CoAgCu (space group P3m1) by DFT (PBEsol) (remark: not the ground state) → magnetic moment per atom 0.53 μ_B/atom
GeSSe (space group P3m1) by DFT-LDA → enthalpy of formation -0.24 eV per atom